Simulation summary

- SiO₂ (amorphous, OH coverage 4.1 nm⁻²), reaction O-H* + Zr(NMe2)4 → O-Zr(NMe2)3* + HNMe2 (first ligand exchange), cell area 1.45 nm²: r²SCAN+rVV10 (remark: one patch of a glass that a learned potential made; other bonds change too; the saddle covers only a later part of the step; so low a frequency is only rough) imaginary wavenumber of the transition state (lower limit) 66 1/cm
- Si₀.₅Ge₀.₅(100)-(2×1):H (one H per dimer atom), etch step (*Ge)2(*SiH)Ge• + CCl4(g) → (*Ge)2(*SiH)GeCl + CCl3(g) (the dangling bond taking Cl from CCl4), cell area 1.22 nm²: r²SCAN+rVV10 (remark: one random arrangement of the alloy; so low a frequency is only rough) lower bound for the imaginary wavenumber at the transition state 91 1/cm
- (101̄0)-oriented GaN with one Ga–NH₂ bond per surface Ga and one N–H bond per surface N, etch step *Ga + *NH2 + HCl(g) + H2O(g) → *Ga-Cl + H2O(g) + NH3(g) (HCl turning NH2 into NH3, with H2O as the proton's relay), cell area 0.99 nm²: r²SCAN+rVV10 (remark: the saddle covers only a later part of the step; so low a frequency is only rough) lower bound for the imaginary wavenumber at the transition state 110 1/cm
- Ge(111), with one H on each top Ge atom, etch step (*Ge)SiBr3 + HF(g) + H2O(g) → *GeH + H2O(g) + SiBr3F(g) (HF breaking the last Si-Ge back bond, with H2O as the proton's relay), 1.25 nm² cell: r²SCAN+rVV10 (remark: the saddle covers only a later part of the step; so low a frequency is only rough) lower bound for the imaginary wavenumber at the transition state 102 1/cm
- H-covered Si(111) with one adatom bound to each topmost Si, etch step (*Si)3Si• + IF5(g) → (*Si)3SiF + IF4(g) (the dangling bond taking F from IF5), cell area 1.15 nm²: r²SCAN+rVV10 (remark: so low a frequency is only rough) lower bound for the imaginary wavenumber at the transition state 137 1/cm